Simulation summary

## tetragonal TiCo2Al2 [I4mm]
HSE06 results
mean density of states in a window of roughly ±0.2 eV centred on E_F: 0.439 states/eV per atom

## orthorhombic MgCu2SiS4 [Pmn2_1], point defect Sb_{S} (site 2 of 3), site fraction 1/16
HSE06 results
theoretical widest band gap in the vicinity of the Fermi level: 1.304 eV
theoretical occupied-unoccupied gap: 0.772 eV
total magnetization of the cell: 1 Bohr magnetons
maximum site-projected spin moment: 0.220 Bohr magnetons
observed: undoped MgCu2SiS4 (orthorhombic, Pmn21): band gap = 3.2 eV

## monoclinic ordered Ge1.5Si1.5N4 [Cc]
HSE06 results
theoretical widest band gap in the vicinity of the Fermi level: 4.954 eV
theoretical occupied-unoccupied gap: 4.954 eV

## hexagonal La3Pd2NiSn3 [P-62m], (10-10) facet, 19.7 Å thin film
HSE06 results
electron work function: 2.7 eV